ωB97M-V//ωB97X-D3(BJ) run on gaseous Ru(acac)2⁻, anion of: bis(acetylacetonato)ruthenium finished: ground-state spin multiplicity = 2
ωB97M-V//ωB97X-D3(BJ) run on gaseous IrF3Cl⁺, cation of: chlorotrifluoroiridium (remark: a ground state's spin is unsure) finished: ground-state spin multiplicity = 1
ωB97M-V//PBE0-D3(BJ) run on gaseous ZnF finished: ground-state spin multiplicity = 2
ωB97M-V//ωB97X-D3(BJ) run on gaseous TeF3⁻, anion of: tellurium trifluoride finished: ground-state spin multiplicity = 1
ωB97M-V//PBE0-D3(BJ) run on gaseous SnF (remark: spin-orbit coupling is treated only roughly) finished: ground-state spin multiplicity = 2
ωB97M-V//ωB97X-D3(BJ) run on gaseous MoO(OMe)⁻, anion of: methoxooxomolybdenum finished: ground-state spin multiplicity = 3
ωB97M-V//ωB97X-D3(BJ) run on gaseous IrCp(thf), name: (cyclopentadienyl)(tetrahydrofuran)iridium (remark: a ground state's spin is unsure) finished: ground-state spin multiplicity = 3
ωB97M-V//ωB97X-D3(BJ) run on gaseous InMe(Me-amd)⁻, anion of: (N,N'-dimethylacetamidinato)(methyl)indium finished: ground-state spin multiplicity = 1
ωB97M-V//ωB97X-D3(BJ) run on gaseous IrI⁺, cation of: iridium monoiodide (remark: the ion may have a lower form) finished: ground-state spin multiplicity = 4
ωB97M-V//PBE0-D3(BJ) run on gaseous Ru(dmpd)2, dmpd: 2,4-dimethylpentadienyl finished: ground-state spin multiplicity = 1
ωB97M-V//ωB97X-D3(BJ) run on gaseous NiCl2(OMe2)⁺, cation of: dichloro(dimethyl ether)nickel (remark: a ground state's spin is unsure; spin-contaminated) finished: ground-state spin multiplicity = 2
ωB97M-V//PBE0-D3(BJ) run on gaseous Co(allyl)(CO)3 finished: ground-state spin multiplicity = 1
ωB97M-V//ωB97X-D3(BJ) run on gaseous Ta(NtBu)H, name: (tert-butylimido)hydridotantalum (remark: a ground state's spin is unsure; spin-contaminated; lacks the spin-orbit correction) finished: ground-state spin multiplicity = 1
ωB97M-V//ωB97X-D3(BJ) run on gaseous Ru(MeCp)H⁻, anion of: hydrido(methylcyclopentadienyl)ruthenium (remark: a ground state's spin is unsure) finished: ground-state spin multiplicity = 2
ωB97M-V//ωB97X-D3(BJ) run on gaseous La(NH2)⁻, anion of: amidolanthanum finished: ground-state spin multiplicity = 2
ωB97M-V//ωB97X-D3(BJ) run on gaseous SiF⁻, anion of: fluorosilylidyne radical finished: ground-state spin multiplicity = 3
ωB97M-V//ωB97X-D3(BJ) run on gaseous RhCp(NCMe), name: (acetonitrile)(cyclopentadienyl)rhodium finished: ground-state spin multiplicity = 3
ωB97M-V//ωB97X-D3(BJ) run on gaseous MnO2Cl⁺, cation of: chlorodioxomanganese (remark: spin-contaminated) finished: ground-state spin multiplicity = 2
ωB97M-V//ωB97X-D3(BJ) run on gaseous Ti(NEtMe), name: (ethylmethylamido)titanium (remark: a ground state's spin is unsure) finished: ground-state spin multiplicity = 4
ωB97M-V//ωB97X-D3(BJ) run on gaseous IrO2I2, name: diiododioxoiridium finished: ground-state spin multiplicity = 2
ωB97M-V//ωB97X-D3(BJ) run on gaseous SiBr(NMe2)2⁺, cation of: bromobis(dimethylamido)silicon finished: ground-state spin multiplicity = 1
ωB97M-V//ωB97X-D3(BJ) run on gaseous W(OMe)2⁻, anion of: dimethoxotungsten (remark: the ion is at best metastable) finished: ground-state spin multiplicity = 4
ωB97M-V//PBE0-D3(BJ) run on gaseous Ru(acnac)2, acnac: 4-methylamino-3-penten-2-onato finished: ground-state spin multiplicity = 3
ωB97M-V//ωB97X-D3(BJ) run on gaseous InEt(hmds)⁺, cation of: (bis(trimethylsilyl)amido)(ethyl)indium finished: ground-state spin multiplicity = 1